First-principles data

crystal, space group, case, theory, remark, result, measured
hexagonal close-packed nickel, -, "(10-10) surface plane, thickness t = 17.2 Å", r²SCAN, doubtful: it includes the strain energy of another functional's geometry, surface energy 2.14 J/m², Ni (Fm-3m): mean surface energy = 2.28 J/m²
Ga3SeS2, C2/m, "sheet, 3 layers", DFT-LDA, -, electron affinity 4.36 eV, -
monoclinic PtCu2, No. 11, "(100) surface plane, thickness t = 8.9 Å", GGA-PBEsol, -, density of states within about 0.2 eV of the Fermi level 0.469 states/eV per atom, -
orthorhombic Zn (zinc metal), No. 63, -, GGA-PBEsol, -, lattice constant a 2.589 Å; lattice constant b 4.512 Å; lattice constant c 4.890 Å; density 7.604 g/cm³; mean distance to the nearest neighbour 2.589 Å; mean distance from Zn to its 12 nearest neighbours 2.732 Å, "Zn (hcp, P63/mmc): density = 7.14 g/cm³ (293 K)"
rhombohedral Nb2MoCo9, No. 160, -, GGA-PBE, -, calculated band gap 0.00 eV, -
orthorhombic TiPtGe2, No. 26, "(010) surface plane, thickness t = 12.9 Å", GGA-PBE, -, work function 4.82 eV, -
bct Sn, I4/mmm, "neutral C interstitial, 32-atom cell, from the pure elements", r²SCAN, doubtful: it includes the strain energy of another functional's geometry, formation energy 2.22 eV, -
hexagonal AlVC2, No. 186, "neutral interstitial hydrogen, simulation box of 32 atoms", HSEsol, doubtful, calculated widest gap near the Fermi level 0.736 eV; net spin moment of the cell 1 μB, -